DFT results

Task: estimate the HSE06 on r2SCAN geometries result for an O atom (bonded to 1 In, 1 Ga and 1 Zn; 3.67 Å from the defect) at interstitial H (charge +1; as a hydroxyl; nearest metals Ga at 2.4 Å, Ga at 2.6 Å, In at 2.7 Å, In at 2.8 Å and In at 2.8 Å) in InGaZnO₄ in the amorphous state (remark: such values missed their lab check; a learned potential made the glass).
Answer: quadrupole coupling C_Q of ¹⁷O 5.64 MHz

Task: estimate the HSE06 on r2SCAN geometries result for an O atom (bonded to 3 In; 2.08 Å from the defect) at interstitial H (charge -1; as a hydroxyl; nearest metals Zn at 2.3 Å, In at 2.4 Å, In at 2.7 Å, In at 2.8 Å and In at 3.0 Å) in a-InGaZnO (In:Ga:Zn = 3:1:2) (remark: such values missed their lab check; a learned potential made the glass; metals trap two of the electrons, and in HSE06 such forms are almost never as stable as charge +1; includes a lasting rearrangement of the glass).
Answer: quadrupole coupling C_Q of ¹⁷O 5.89 MHz

Q: What does HSE06 on r2SCAN geometries give for an O atom (neighbours Zn at 2.02 Å (which has 4 O), Zn at 2.04 Å (4 O), In at 2.13 Å (5 O), In at 2.57 Å (6 O), In at 2.62 Å (5 O); 1.77 Å from the defect) at an O vacancy (charge +2; the missing O was bonded to 3 In and 1 Zn; nearest metals In at 2.0 Å, In at 2.2 Å, In at 2.6 Å, Zn at 2.8 Å and Zn at 2.9 Å) in amorphous In-Zn oxide (In:Zn = 1:3) (remark: such values missed their lab check; a learned potential made the glass; includes a lasting rearrangement of the glass)?
A: The quadrupole coupling C_Q of ¹⁷O is -3.79 MHz and the field-gradient asymmetry η is 0.65.

Q: What does r2SCAN give for an O atom (bonded to 2 In, 1 Ga and 1 Zn; 4.00 Å from the defect) at interstitial H (charge +1; as a hydroxyl; nearest metals In at 2.6 Å, In at 2.7 Å, Zn at 2.7 Å, Zn at 2.8 Å and Zn at 3.0 Å) in amorphous In-Ga-Zn oxide (In:Ga:Zn = 2:1:2) (remark: such values missed their lab check; a learned potential made the glass; the sign means little, as η is near 1)?
A: The quadrupole coupling C_Q of ¹⁷O is 1.08 MHz and the field-gradient asymmetry η is 0.99.

Q: What does r2SCAN give for an O atom (bonded to 1 Ga and 2 Zn; 3.25 Å from the defect) at an O vacancy (charge +2; the missing O was bonded to 1 In, 1 Ga and 2 Zn; nearest metals Zn at 1.8 Å, In at 2.3 Å, Zn at 2.5 Å, Zn at 3.0 Å and Ga at 3.1 Å) in a-InGaZnO (In:Ga:Zn = 1:1:2) (remark: such values missed their lab check; a learned potential made the glass; includes a lasting rearrangement of the glass)?
A: The quadrupole coupling C_Q of ¹⁷O is 4.42 MHz and the field-gradient asymmetry η is 0.47.

Q: What does r2SCAN give for an O atom (bonded to 2 In and 1 Zn at 1.90 to 2.12 Å) in amorphous In-Zn oxide (In:Zn = 2:1) (defect-free, quenched sample 2) (remark: such values missed their lab check; a learned potential made the glass)?
A: The quadrupole coupling C_Q of ¹⁷O is 2.63 MHz and the field-gradient asymmetry η is 0.24.

Task: estimate the LAK on r2SCAN geometries result for an O atom (bonded to 1 In and 2 Ga; 2.79 Å from the defect) at an O vacancy (charge +2; the missing O was bonded to 1 In, 1 Ga and 2 Zn; nearest metals Zn at 1.9 Å, Ga at 2.0 Å, In at 2.0 Å, Zn at 2.7 Å and Zn at 3.7 Å) in a-InGaZnO (In:Ga:Zn = 2:1:1) (remark: such values missed their lab check; a learned potential made the glass; includes a lasting rearrangement of the glass).
Answer: quadrupole coupling C_Q of ¹⁷O 4.82 MHz

Task: estimate the LAK on r2SCAN geometries result for an O atom (bonded to 1 Ga and 2 Zn; 3.22 Å from the defect) at an O vacancy (charge +2; the missing O was bonded to 2 Ga and 2 Zn; nearest metals Zn at 2.4 Å, Ga at 2.4 Å, Zn at 2.5 Å, Ga at 3.0 Å and Zn at 3.1 Å) in a-InGaZnO (In:Ga:Zn = 1:3:6) (remark: such values missed their lab check; a learned potential made the glass).
Answer: quadrupole coupling C_Q of ¹⁷O 4.59 MHz

Task: estimate the HSE06 on r2SCAN geometries result for an O atom (bonded to 2 Ga and 1 Zn at 1.82 to 1.97 Å) in amorphous In-Ga-Zn oxide (In:Ga:Zn = 1:2:1) (defect-free, quenched sample 4) (remark: such values missed their lab check; a learned potential made the glass).
Answer: quadrupole coupling C_Q of ¹⁷O 5.44 MHz

Q: What does LAK on r2SCAN geometries give for an O atom (bonded to 4 In; 3.75 Å from the defect) at an O vacancy (charge 0; the missing O was bonded to 2 In and 1 Ga; nearest metals In at 1.7 Å, In at 1.8 Å, Ga at 2.2 Å, In at 3.6 Å and Zn at 3.8 Å) in a-InGaZnO (In:Ga:Zn = 10:1:1) (remark: such values missed their lab check; a learned potential made the glass; it may ionize in a larger cell)?
A: The quadrupole coupling C_Q of ¹⁷O is -2.10 MHz.

Q: What does r2SCAN give for an O atom (bonded to 2 In and 1 Zn at 2.03 to 2.21 Å) in amorphous In-Ga-Zn oxide (In:Ga:Zn = 4:2:3) (defect-free, quenched sample 6) (remark: such values missed their lab check; a learned potential made the glass)?
A: The quadrupole coupling C_Q of ¹⁷O is -3.55 MHz and the field-gradient asymmetry η is 0.44.

Task: estimate the r2SCAN result for an O atom (bonded to 2 In and 1 Ga; 2.97 Å from the defect) at interstitial H (charge -1; as H on metal; nearest metals In at 1.7 Å, Ga at 2.5 Å, Ga at 2.6 Å, Ga at 3.3 Å and Ga at 3.3 Å) in a-InGaZnO (In:Ga:Zn = 2:2:1) (remark: such values missed their lab check; a learned potential made the glass; the structure isn't a minimum in HSE06; usually not the lowest form at this charge).
Answer: quadrupole coupling C_Q of ¹⁷O 4.88 MHz and field-gradient asymmetry η 0.43